DFT results

r2SCAN-D4//ωB97X-D3(BJ) predicts that the gas-phase dissociative electron attachment e⁻ + CrO2(OEt)2 → CrO(OEt)2⁻ + O (remark: not checked against measurements; the double hybrid and the other functionals disagree) has a thermochemical threshold at 0 K of 3.99 eV. rev-vdW-DF2 gives an ordered monolayer of the phosphonic acid C11H25O3P (R-PO(OH)2 → RPO3H* + H*, R = undecyl, H* on a surface anion) on clean GaN(10-10) surface (areal density 4.06 nm⁻², 2-molecule supercell) (remark: protons moved, so the layer isn't quite the equation's product) a number of gauche torsions along the tails, N_g of 0 per cell, a mean molecule–substrate bond count of 1.5 per molecule and a mean bond length between adsorbate O and surface Ga of 1.86 Å. DFT-r2SCAN gives Mg-doped GaAlAs2 (P-4m2, 6.25% of Al sites substituted, 6.8×10²⁰ cm⁻³) (non-SOC calculation, ordered alloy host at its undoped r2SCAN lattice constants, periodic neutral impurity array) (remark: the same calculation in HSE06 missed its lab check) a hole optical effective mass along c from the rigid bands of the pristine host at equal carrier density of 0.482 m₀ and a rigid-band basal-plane (⊥ c) hole optical mass of the dopant-free host at the same carrier concentration of 0.485 m₀. LAK on r2SCAN geometries gives an H atom (neighbours In at 1.85 Å (which has 5 O), Zn at 1.87 Å (3 O); nearest O at 2.56 and 2.57 Å) at an O vacancy holding one H (charge -1; as H on metal; the missing O was bonded to 1 In and 2 Zn; nearest metals Zn at 1.6 Å, Zn at 1.8 Å, In at 1.8 Å, Zn at 2.8 Å and In at 2.9 Å) in amorphous In-Ga-Zn oxide (In:Ga:Zn = 1:1:4) (remark: such values missed their lab check, which had only other elements; a learned potential made the glass; metals trap two of the electrons, and in HSE06 such forms are almost never as stable as charge +1) a C_Q (e²qQ/h) of ²H of 0.038 MHz and an EFG tensor asymmetry of 0.65. DFT-PBEsol predicts that boundary diffusion of the substitutional-Ag/Ni-site-vacancy pair along the Σ3 (111) symmetric tilt boundary with [1-10] tilt axis in CsCl-type NiAl (remark: not checked against measurements; a lower path may exist) has an energy barrier to migration along [1-10] of 2.83 eV, an energy barrier to migration along [11-2] of 2.83 eV, a migration barrier along the easiest direction, referenced to bulk of 0.24 eV and a migration barrier in the easiest direction minus the bulk's, plus the segregation energy of -0.63 eV. DFT-r2SCAN gives an O atom (bonded to 1 In and 2 Ga; 2.64 Å from the defect) at an O vacancy holding two H (charge +2; as one H on metal and a hydroxyl; the missing O was bonded to 2 In and 1 Ga; nearest metals Ga at 1.9 Å, In at 2.7 Å, Ga at 3.0 Å, Ga at 3.2 Å and In at 3.4 Å) in In-Ga-O in the amorphous phase (In:Ga at. ratio 1:2) (remark: such values missed their lab check; a learned potential made the glass) a NQCC C_Q for ¹⁷O of 5.61 MHz and an EFG tensor asymmetry of 0.69. DFT-HSE06 predicts that Pt on the Al site in corundum (Al2O3) (charge -2, spin 1/2, about C1 symmetry, nucleus: Al with 6 O at 1.86 to 1.97 Å, 4.59 Å from the atom with the most spin) (remark: this charge is never the stable one; the isotropic part lacks core polarization) has a smallest-magnitude principal component of A(²⁷Al) of 5.76 MHz, an intermediate-magnitude principal value of the ²⁷Al hyperfine tensor of 5.89 MHz and a ²⁷Al principal hyperfine constant A_ii (largest in magnitude) of 7.49 MHz. rev-vdW-DF2 predicts that MoO2 adsorbed on Si-terminated Mo3Si(110) precovered with 11.8 O per nm² (1.35 nm² cell) (remark: the surface itself rearranges; the layer rearranges into a higher form than its reference, and a lower one may exist; the layer has a lower arrangement that the search missed) has a net adsorbate charge (Bader partitioning of the electron density) of -1.35 e, a change in work function due to adsorption of -0.08 eV and a highest-frequency harmonic mode of the adsorbate of 706 cm⁻¹. optB88-vdW//rev-vdW-DF2 gives the reaction RuCl2(CO)3* → RuCl(CO)3* + Cl* on Ru/Si-terminated CsCl-type RuSi(110) precovered with 16.5 Ru per nm² (0.97 nm² cell) (remark: the same calculation in rev-vdW-DF2 missed its lab check on clean surfaces' barriers; the program warned about an electronic state; no saddle, as the path falls straight to the products; further bonds break past the saddle) an E_max of the proposed path vs. gas-phase reactant of -5.81 eV. HISS + transition-state theory with a kT/h prefactor predicts that a three-coordinate Ge site (all three neighbors Si) close to the interface in SiO2-covered unstrained Si0.75Ge0.25(001) (0.5 Å into the Si0.75Ge0.25 from interface 2, total charge 0, reaction: Ge• + NH3 → Ge-NH2 + H) (remark: one path at one site in one model; the bonds that change differ from those named; the released atom ends up bonded, not free; an end point may not be fully relaxed; the products have a lower arrangement; not checked against measurements) has a log10 k_r (s⁻¹, ZPE-corrected, T = 125 °C) of 7.9 and a log10 k_r (s⁻¹, ZPE-corrected, T = 400 °C) of 10.2. LAK on r2SCAN geometries gives an O atom (bonded to 3 In; 3.67 Å from the defect) at an O vacancy (charge +2; the missing O was bonded to 4 In; nearest metals In at 2.4 Å, In at 2.4 Å, In at 2.6 Å, In at 2.7 Å and Ga at 3.3 Å) in a-InGaZnO (In:Ga:Zn = 3:2:1) (remark: such values missed their lab check; a learned potential made the glass; includes a lasting rearrangement of the glass) a NQCC C_Q for ¹⁷O of 5.02 MHz. DFT-PBEsol predicts that a single Co adatom on the Cu_0.75Cr_0.25 top layer of Cu(111) (remark: the same calculation in r2SCAN+rVV10 missed its lab check on metal adatoms; the program warned about an electronic state; functionals disagree on its spin; the added element's arrangement is assumed) has an energy change on adsorbing an isolated atom on the surface (negative if bound) of -3.726 eV. PBEsol + transition-state theory with r2SCAN vibrations predicts that the Si vacancy on Fe2P-structured Pd2Si(11-20) with Pd termination (unreconstructed surface, lowest-energy termination) (remark: the same calculation in r2SCAN missed its lab check on pure metals' adatoms; its lowest form is Pd vacancy plus Pd on Si's site; the vibrations may not be converged with the k-points; a lower path may exist; this ideal face wouldn't be stable in equilibrium; the crystal distorts easily, so it may depend on the cell; may be far off, as the crystal is nearly unstable) has a log10 of the [001]-direction defect diffusion coefficient in cm²/s at 300 °C of -7.6, a lg(δD) for surface mass transport parallel to [001], δD in cm³/s, T = 100 °C, stoichiometric crystal of -38.0, a lg(δD) for surface mass transport parallel to [001], δD in cm³/s, T = 300 °C, stoichiometric crystal of -29.4 and a lg(δD) for surface mass transport parallel to [001], δD in cm³/s, T = 400 °C, stoichiometric crystal of -26.9. DFT-r2SCAN gives an O atom (bonded to 4 In; 2.98 Å from the defect) at an O vacancy (charge 0; the missing O was bonded to 4 In; nearest metals In at 1.8 Å, In at 2.0 Å, In at 2.4 Å, In at 2.6 Å and In at 3.3 Å) in In-Ga-O in the amorphous phase (In:Ga at. ratio 3:1) (remark: such values missed their lab check; a learned potential made the glass; it may ionize in a larger cell) a NQCC C_Q for ¹⁷O of -2.39 MHz and an EFG tensor asymmetry of 0.32. DFT-r2SCAN gives Al in an interstitial position in GaP (charge state +1) an on-site force constant of Al along the softest direction of 8.3 eV/Å², a middle eigenvalue of the on-site force-constant matrix of Al of 8.3 eV/Å² and an on-site IFC of Al (stiffest axis) of 14.5 eV/Å². r2SCAN+rVV10 predicts that the reaction Al(PMe3)2* + 3 F* → Al vacancy + AlF3(PMe3)2(g) at a top Al atom (originally bonded to 5 F) on α-AlF3(11-20) slab (1.39 nm² supercell) (remark: not checked against measurements; a state may be metastable) has an etch product desorption energy of 3.96 eV. HSE06 ΔSCF on r2SCAN geometries gives La on Hf's site next to Ta on Hf's site in monoclinic HfO2 (space group P21/c) (charge 0, atom: O with 1 Ta at 1.96 Å and 2 Hf at 2.13 to 2.18 Å, 2.0 Å from the defect) (remark: such values missed their lab check) an O 1s XPS chemical shift vs. the equivalent site in the defect-free crystal of 0.42 eV and a ΔE_B(O 1s) relative to the perfect-crystal O site average of 0.16 eV. RPBE//rev-vdW-DF2 gives the reaction CH3F* → CH3* + F* on Si-terminated HfSi(210) (axes b < c < a) (remark: a structure isn't fully relaxed) a transition-state energy relative to the adsorbed reactant of 0.51 eV and an apparent activation barrier, referenced to the gas-phase reactant of 0.34 eV. BEEF-vdW on rev-vdW-DF2 geometries gives an ordered monolayer of the carboxylic acid C3H6O2 (R-COOH → RCOO* + H*, R = ethyl, H* on a surface anion) on uncoated wurtzite-phase ZnO (10-10) (areal density 2.98 nm⁻², 1-molecule supercell) (remark: not checked against measurements) an energy of reaction per attached molecule starting from the unfunctionalised substrate and the gas (negative if downhill) of -2.26 eV. DFT-r2SCAN predicts that substitutional Cl on the Ni site at the coincidence-site-lattice interface between Si-terminated NiSi2(111) and N-terminated TiN(111) (one solute per 0.88 nm² of interface, lattice-matched at 7:12 surface cells with a 10.9° twist, mismatch strain of -2.8% and -2.8% taken up by TiN) (remark: not checked against measurements; an idealized interface, with no sites tried inside the TiN) has a min E_seg vs. substitutional solute in bulk NiSi2 (E_seg < 0: segregation favored) of -3.86 eV. harmonic transition-state theory on r2SCAN+rVV10//rev-vdW-DF2 gives bond scission in MoI3* yielding MoI2* + I* on hexagonal MoSi2(10-11) terminated by Si atoms (remark: the same calculation in rev-vdW-DF2 missed its lab check on barriers; the surface itself rearranges; no saddle, as the path falls straight to the products) a log10(k_f/s⁻¹) at 200 °C of 11.0, a log10(k_f/s⁻¹) at 300 °C of 11.3, a log10(k_f/s⁻¹) at 400 °C of 11.4 and a log₁₀(k_−1/s⁻¹), reverse step, per site with θ = 1 for each reacting adsorbate, T = 300 °C of 7.2. ωB97X-D3(BJ) gives Ir(acac)(cod) + HCOOH → Ir(HCOO)(cod) + Hacac (gas phase) (Hacac: acetylacetone (enol), acac: acetylacetonate, cod: 1,5-cyclooctadiene) a d(Ir–O) of the new bond in the first product of 2.15 Å, an Ir–O Mayer bond order in the first product (new bond) of 0.79, a net atomic charge of Ir in the first product by Hirshfeld partitioning of 0.23 e, an interatomic distance R(H-O) of the newly created bond in the second product of 1.01 Å and a second-product Mayer bond order for the newly created H–O bond of 0.86. r2SCAN + T-matrix and Boltzmann transport predicts that Cr on the Al site in AlAs (defect charge -1, spin moment 4 μ_B, phonon-electron scattering not included) (remark: this method missed its lab check on dopants that give free carriers; the defect's scattering is probably a little low; leaves out scattering by the defect's spin or reorientation) has a lattice thermal conductivity at 300 K for a defect concentration of 1 × 10¹⁷ cm⁻³ of 99.4 W/(m K), a lattice thermal conductivity at 300 K for a defect concentration of 1 × 10¹⁸ cm⁻³ of 91.1 W/(m K), a κ_L at 300 K with 1 × 10¹⁹ defects/cm³ of 60.5 W/(m K), a lattice thermal conductivity κ_L (300 K, 1e20 defects/cm³) of 22.7 W/(m K) and a 300 K lattice thermal conductivity at a defect density of 1E21 cm-3 of 6.13 W/(m K). r2SCAN+rVV10 gives a C atom (bonded to 2 F and 2 C; one of 4 alike) of intact adsorbed octafluorocyclobutane on clean monoclinic ZrO2(-111) surface (adsorbate coverage of 0.75 per nm²) a distance from C to its nearest bonded F neighbour of 1.33 Å, a longest C–F bond length of 1.34 Å, a carbon–carbon bond length of 1.57 Å and a vertical position with respect to the top non-H surface atom prior to adsorption of 3.6 Å. rev-vdW-DF2 predicts that the reaction TiBr* → Ti* + Br* on Al-terminated Al3Ti(110) precovered with 5.7 Al(CH3) per nm² (1.4 nm² cell) (remark: this method missed its lab check on clean surfaces' barriers; the layer has a lower arrangement that the search missed; the barrier may be too high, as the path starts above the reactants' lowest state; the saddle has no imaginary mode on a rigid slab; counts from the reactant's rearranged layer; the top may be too high, as its layer is in a higher form than the reactant's; the search may have missed a lower arrangement of the layer) has a transition-state energy relative to that on the clean surface, both referenced to the gas phase of -0.49 eV. r2SCAN ΔSCF predicts that a random atom in In-Zn-O in the amorphous phase (In:Zn at. ratio 1:1) (pristine) (remark: not checked against measurements; a learned potential made the glass) has a dispersion (1 s.d.) of zinc 2p core-level shifts among 14 sites of 0.23 eV. r2SCAN+rVV10 predicts that Hf0.5Zr0.5O2:Ca,W (3.12 and 3.12 cat%, respectively) in the monoclinic P21/c phase (zero stress, one Hf15Zr15CaWO64 special quasirandom structure (SQS)) has a mean BEC of Ca of 2.54 e, a mean BEC of Hf of 5.20 e, a mean BEC of Zr of 5.26 e, a mean BEC of W of 6.76 e and a mean BEC of O of -2.60 e. r2SCAN-D4//rev-vdW-DF2 predicts that gaseous AgC10H19N2 in the saturated vapor over solid Ag2(C10H19N2)2 (C10H19N2 has SMILES CC(C)(C)N=C1CCC(C)(C)[N-]1) (P21/c phase, molecular solid, 2 formula units in each primitive cell) (remark: the same calculation in rev-vdW-DF2 missed its lab check on differences between like compounds; melting and decomposition are ignored; this method overstates metal-organics' vapor pressures, on average over tenfold; a very soft mode may overstate the entropy and pressure) has a mole fraction x at the 1 Torr vapor-pressure temperature of 4.3e-13. r2SCAN+rVV10//rev-vdW-DF2 gives the reaction Mo(N(CH3)2)4* → Mo(CH3NCH2)(N(CH3)2)3* + H* on Mo(321) precovered with 3.0 N(CH3)2 per nm² (supercell area of 1.67 nm²) (remark: the same calculation in rev-vdW-DF2 missed its lab check on clean surfaces' barriers) a transition-state energy relative to the adsorbed reactant of 0.51 eV, an apparent activation barrier, referenced to the gas-phase reactant of -1.99 eV and a transition-state energy relative to that on the clean surface, both referenced to the gas phase of 2.28 eV. RPBE//r2SCAN+rVV10 gives the reaction Zr* + 4 F* + 4 H2O(g) → Zr vacancy + Zr(OH)4(g) + 4 HF(g) at a top Zr atom (originally bonded to 6 F; already out on the surface, 6.4 Å from its lattice site) on fluorinated m-ZrO2(-111), F areal density 18.0 × 10¹⁴ cm⁻² (on a reconstructed surface, cell area 1.33 nm²) (remark: r2SCAN+rVV10 missed its lab check on which materials etch; the surface has many rebuilt forms, and lower ones may exist; the surface is metastable, as it has a lower form) an energy change of the overall reaction per etched atom of 3.40 eV. HSE06 on r2SCAN+rVV10 geometries predicts that antipolar o-HfO2 (Pbca) with 12.5% Gd cation substitution compensated by 3.12% vacancies on the O sublattice (in-plane cell vectors of the polar phase's (001) plane scaled by -2% biaxial strain, own orientation of lowest energy, one special quasi-random Hf28Gd4O62 cell) (remark: not checked against measurements) has an energy difference from the polar Pca2_1 film, E − E_film(Pca2_1) of -38.5 meV per formula unit. r2SCAN+rVV10 predicts that the reaction O-AlEt2* + N2H4 → O-AlEt(NHNH2)* + C2H6 (co-reactant's ligand exchange; following O-H* + AlEt3 → O-AlEt2* + C2H6; the grafted Al is bonded to one O and one OH of the surface) on hydroxylated α-cristobalite SiO2(101) (single silanols, 4.9 OH/nm²) (cell area 1.63 nm²) has a calculated E_gap (thin slab, incl. surface states, before reaction) of 4.27 eV, a calculated transition-state bandgap of the thin slab with surface states included of 5.28 eV and a calculated final-state band gap E_g of the thin slab (with surface states, without any gas-phase product) of 4.68 eV.